Computed values

The Zn_Ga–Zn_Ga complex in InGaZnO4 in P2/m (Ga and Zn ordered in rows, charge +1, spin 3/2, about Cs symmetry, nucleus: Ga with 5 O at 1.84 to 2.15 Å, 3.97 Å from the atom with the most spin, mean of 2 alike) was studied in PBEsol on HSE06 geometries (remark: a mean over unlike nuclei or directions; the sign means little, as η is near 1), where its ⁶⁹Ga nuclear quadrupole coupling eQV_zz/h equals -13.0 MHz.
Within HSE06 ΔSCF on r²SCAN geometries, the C_Si–Zr_Si complex in quartz (SiO2) in P3_221 (charge 0, atom: O with 1 C at 1.36 Å and 1 Zr at 1.97 Å, 1.4 Å from the defect) (remark: such values missed their lab check) is found to have an O 1s core-electron binding energy shift (ΔCEBE) relative to the pristine lattice of -0.48 eV.